Computed values

With DFT (PBEsol), we obtain for rhombohedral SrZnO2 (strontium zinc oxide) (R-3m) (-1% biaxial strain in the (10-10) plane) (remark: without LO-TO splitting) a highest Γ-point phonon frequency of 770 1/cm.
With HSE06 hybrid DFT, we obtain for tetragonal BePbZn2S4 (I-42m) (remark: without LO-TO splitting) a highest Γ-point phonon frequency of 511 1/cm.